{"formula": "α-Al₄SiC₄", "case": "+1.5% biaxial strain parallel to (0001)", "xc": "r2SCAN", "strain-induced change in total energy [meV/atom]": 7.377, "average in-plane normal stress (+ tensile, − compressive) [GPa]": 6.819}
{"formula": "CuIn3P2Te2", "sg": "P-4m2", "xc": "SCAN+rVV10", "remark": "doubtful: the gap is so narrow that the bands may be crossed or inverted", "calculated bandgap energy [eV]": 0.14}